Simulation summary

Formula  Space group  Functional  Result
hexagonal yttrium oxysulfide  P3̄m1  r2SCAN  mean on site force constant (Y) 215 N/m; mean on site force constant (O) 169 N/m; mean on site force constant (S) 117 N/m
MnB₂S₄O₁₆  P2₁/c  r2SCAN+U  mean on site force constant (Mn) 123 N/m; mean on site force constant (B) 486 N/m; mean on site force constant (S) 1282 N/m; mean on site force constant (O) 420 N/m
YRhO₃  Pnma  r2SCAN  mean on site force constant (Y) 210 N/m; mean on site force constant (Rh) 462 N/m; mean on site force constant (O) 208 N/m
LaRuGe₃  I4mm  r2SCAN  mean on site force constant (La) 94 N/m; mean on site force constant (Ru) 249 N/m; mean on site force constant (Ge) 120 N/m
Sc3ZrN4  Cmmm  r2SCAN  mean on site force constant (Sc) 225 N/m; mean on site force constant (Zr) 283 N/m; mean on site force constant (N) 200 N/m
Hg2Mo2O7  P-1  r2SCAN  mean on site force constant (Hg) 141 N/m; mean on site force constant (Mo) 744 N/m; mean on site force constant (O) 247 N/m
CaAl2O(BO3)2  R-3c  r2SCAN  mean on site force constant (Ca) 128 N/m; mean on site force constant (Al) 473 N/m; mean on site force constant (B) 652 N/m; mean on site force constant (O) 369 N/m
AgHg₂InS₄  I4̄2m  r2SCAN+rVV10  mean on site force constant (Ag) 49 N/m; mean on site force constant (Hg) 67 N/m; mean on site force constant (In) 156 N/m; mean on site force constant (S) 123 N/m
CoGeO3  C2/c  r2SCAN+U  mean on site force constant (Co) 175 N/m; mean on site force constant (Ge) 557 N/m; mean on site force constant (O) 257 N/m
Dy₃NiGaSe₇  P6₃  r2SCAN  mean on site force constant (Dy) 101 N/m; mean on site force constant (Ni) 71 N/m; mean on site force constant (Ga) 173 N/m; mean on site force constant (Se) 110 N/m
LaTmO3  Pnma  r2SCAN  mean on site force constant (La) 183 N/m; mean on site force constant (Tm) 268 N/m; mean on site force constant (O) 146 N/m
MnAl₆  Cmcm  r2SCAN  mean on site force constant (Mn) 205 N/m; mean on site force constant (Al) 113 N/m
BaMnH₉  P6₃/mmc  r2SCAN  mean on site force constant (Ba) 69 N/m; mean on site force constant (Mn) 1012 N/m; mean on site force constant (H) 98 N/m
cesium permanganate (CsMnO₄)  Pnma  r2SCAN  mean on site force constant (Cs) 32 N/m; mean on site force constant (Mn) 1142 N/m; mean on site force constant (O) 284 N/m
CoSn-type NiIn  -  r2SCAN  mean on site force constant (Ni) 125 N/m; mean on site force constant (In) 122 N/m
Nd₄Si₂O₇Se₃  I4₁/amd  r2SCAN  mean on site force constant (Nd) 161 N/m; mean on site force constant (Si) 694 N/m; mean on site force constant (O) 277 N/m; mean on site force constant (Se) 104 N/m
o-lutetium manganite  -  r2SCAN+U  mean on site force constant (Lu) 219 N/m; mean on site force constant (Mn) 338 N/m; mean on site force constant (O) 186 N/m
Na₄Al₃Ge₃O₁₂Cl sodalite  -  r2SCAN  mean on site force constant (Na) 52 N/m; mean on site force constant (Al) 468 N/m; mean on site force constant (Ge) 636 N/m; mean on site force constant (O) 301 N/m; mean on site force constant (Cl) 38 N/m
MgCu2-type SrAl2  Fd-3m  r2SCAN  mean on site force constant (Sr) 77 N/m; mean on site force constant (Al) 61 N/m
ScNi4As2  P42/mnm  r2SCAN  mean on site force constant (Sc) 89 N/m; mean on site force constant (Ni) 133 N/m; mean on site force constant (As) 198 N/m
BaTeSe  Cc  r2SCAN+rVV10  mean on site force constant (Ba) 63 N/m; mean on site force constant (Te) 80 N/m; mean on site force constant (Se) 62 N/m
gallium niobate (GaNbO₄)  C2/m  r2SCAN  mean on site force constant (Ga) 267 N/m; mean on site force constant (Nb) 597 N/m; mean on site force constant (O) 246 N/m
SrLaCuS₃  Pnma  r2SCAN  mean on site force constant (Sr) 72 N/m; mean on site force constant (La) 115 N/m; mean on site force constant (Cu) 61 N/m; mean on site force constant (S) 101 N/m
AgCu₂PSe₄  I4̄2m  r2SCAN  mean on site force constant (Ag) 47 N/m; mean on site force constant (Cu) 61 N/m; mean on site force constant (P) 212 N/m; mean on site force constant (Se) 128 N/m